Calculated properties

[GGA-PBEsol] Ti2Cr2GaC3 (P63/mmc): incompressibility = 202 GPa
[r²SCAN] SrMn4Al2Ge4 (I4/mmm): calculated density = 5.47 g/cm³, decomposition energy (negative if stable) = 49 meV per atom, energy of cohesion = 3.71 eV per atom, total density of states (TDOS) at E_F = 0.30 per eV per atom
[r2SCAN+rVV10] CuPt3CrS5 (P-1): maximum local moment m_max = 2.70 Bohr magnetons, magnetization = 0.00 T, FM stabilisation energy against the most favourable competing order = -4 meV per magnetic atom
[r²SCAN] Ca3ScAlSb4 (Pnma): calculated density = 4.29 g/cm³, decomposition energy (negative if stable) = 37 meV per atom, energy of cohesion = 3.68 eV per atom